PBEsol+DMFT predicts that hexagonal CaRuO3 [P6322, hexagonal] has a largest lasting moment of a d shell in the paramagnet of 0.793 μB and a largest instantaneous moment of a d shell of 1.676 μB.